Computed values

GGA-PBEsol predicts that 3C-silicon carbide has a Si–C distance to the 4 nearest C neighbors of 1.89 Å and a stretching force constant between silicon and each of its 4 nearest carbon atoms of 10.1 eV/Å².

GGA-PBEsol gives Si_i in diamond (carbon) (charge q = 0, 2S = 2) (remark: from a small supercell, whose images affect the defect strongly) a 5th shortest Si–C interatomic distance of 1.87 Å and a k_stretch(Si–C) for the 5th nearest C of 8.8 eV/Å².